DFT results

With r2SCAN+rVV10, we obtain for BiMnBaF in P4/nmm a vibrational free energy (50 K) of 24 meV/atom, a vibrational free energy (100 K) of 18 meV/atom, a vibrational free energy (200 K) of -7 meV/atom, a vibrational free energy (298 K) of -43 meV/atom, a vibrational free energy (600 K) of -197 meV/atom and a vibrational free energy (1000 K) of -461 meV/atom.